Calculated properties

formula	symmetry	theory	energy given off on taking up N2 [eV per molecule]	mass that the first step takes up as N2 [%]
tetragonal AlSc2Y	P4/mmm, No. 123	r²SCAN	9.59	4.5
NiAs-type manganese antimonide	P6_3/mmc, No. 194	r²SCAN	1.52	5.3
tetragonal Sn2ZnY	P4/nmm, No. 129	r²SCAN	3.89	3.2